Computed values

r2SCAN+D3(BJ)-ATM gives Sr2ZnO2Br2 in C2/m (remark: without LO-TO splitting) a highest-frequency Γ mode without LO–TO splitting of 700 cm^-1.
DFT-r2SCAN gives orthorhombic Ta3Ru4Cu in Pmmm (+4.5% [001] uniaxial strain) (remark: without LO-TO splitting) a highest-frequency Γ mode without LO–TO splitting of 228 cm^-1.
PET-OMAD-S (machine-learned potential) gives monoclinic Y6P3TeS2 in C2/m (sheared by +2.25% between the [100] and [010] axes) (remark: without LO-TO splitting) a highest-frequency Γ mode without LO–TO splitting of 357 cm^-1.
DFT-r2SCAN gives orthorhombic Hg2Zn3S2Te3 in Imm2 (remark: without LO-TO splitting) a highest-frequency Γ mode without LO–TO splitting of 270 cm^-1.
MACE-MPA-0 (machine-learned potential) gives NbIr in Cmmm (remark: without LO-TO splitting) a highest-frequency Γ mode without LO–TO splitting of 194 cm^-1.
DFT-PBEsol predicts that tetragonal Zr2Cu2GeSiAs2 in P-4m2 (remark: without LO-TO splitting) has a highest-frequency Γ mode without LO–TO splitting of 301 cm^-1.
SevenNet-l3i5 (machine-learned potential) gives monoclinic Rh2Co3Ni in C2/m (remark: without LO-TO splitting) a highest-frequency Γ mode without LO–TO splitting of 312 cm^-1.
DFT-r2SCAN gives c-Zr3N4 in I-43d (+2% biaxial strain in the (001) plane) (remark: without LO-TO splitting) a highest-frequency Γ mode without LO–TO splitting of 673 cm^-1.
PET-OMat-S (machine-learned potential) gives In3AlP4 in I-42m (remark: without LO-TO splitting) a highest-frequency Γ mode without LO–TO splitting of 403 cm^-1.
DFT-PBEsol gives tetragonal MgTa2O6 in P42/mnm (uniaxially strained by +1.6% along [110], zero transverse strain) (remark: without LO-TO splitting) a highest-frequency Γ mode without LO–TO splitting of 862 cm^-1.
r2SCAN+D3(BJ) gives tetragonal LaSb2O4Br in P4/mmm (remark: without LO-TO splitting) a highest-frequency Γ mode without LO–TO splitting of 528 cm^-1.
DFT-r2SCAN predicts that monoclinic SrMg5Te6 in C2/m (remark: without LO-TO splitting) has a highest-frequency Γ mode without LO–TO splitting of 268 cm^-1.
PBEsol+D3 predicts that tetragonal CdZnSi2As4 in I-4 ((100)-plane biaxial strain: +2%) (remark: without LO-TO splitting) has a highest-frequency Γ mode without LO–TO splitting of 397 cm^-1.
DFT-PBEsol predicts that LaAuGa6 in P4/mmm (-1% biaxial strain in the (100) plane) (remark: without LO-TO splitting) has a highest-frequency Γ mode without LO–TO splitting of 260 cm^-1.
DFT-r2SCAN predicts that rhombohedral NaZnTeH in R-3m (remark: without LO-TO splitting) has a highest-frequency Γ mode without LO–TO splitting of 1681 cm^-1.
DFT-r2SCAN gives B1 TaC ((110)-plane biaxial strain: -1%) (remark: without LO-TO splitting) a highest-frequency Γ mode without LO–TO splitting of 574 cm^-1.
DFT-r2SCAN predicts that tetragonal InAuCu2Sn8 in I4/mmm (remark: without LO-TO splitting) has a highest-frequency Γ mode without LO–TO splitting of 151 cm^-1.
MACE-MPA-0 (machine-learned potential) predicts that orthorhombic Li2TaNbO6 in Imm2 (remark: without LO-TO splitting) has a highest-frequency Γ mode without LO–TO splitting of 910 cm^-1.
HISS predicts that La2Pt2Al in Immm (remark: without LO-TO splitting) has a highest-frequency Γ mode without LO–TO splitting of 272 cm^-1.
DFT-PBEsol predicts that Sc4PAs3 in Cmmm (remark: without LO-TO splitting) has a highest-frequency Γ mode without LO–TO splitting of 297 cm^-1.
rigid-ion Morse (force field) gives SrCaSc4O8 in F-43m (remark: without LO-TO splitting) a highest-frequency Γ mode without LO–TO splitting of 792 cm^-1.
DFT-r2SCAN predicts that Heusler TiRu2Ga in Fm-3m (remark: without LO-TO splitting) has a highest-frequency Γ mode without LO–TO splitting of 226 cm^-1.
DFT-PBEsol predicts that cubic Cs2NaAlF6 in Fm-3m ((001)-plane biaxial strain: +1%) (remark: without LO-TO splitting) has a highest-frequency Γ mode without LO–TO splitting of 522 cm^-1.
DFT-PBEsol gives orthorhombic InGa2N2As in Imm2 ((001)-plane biaxial strain: -1.5%) (remark: without LO-TO splitting) a highest-frequency Γ mode without LO–TO splitting of 544 cm^-1.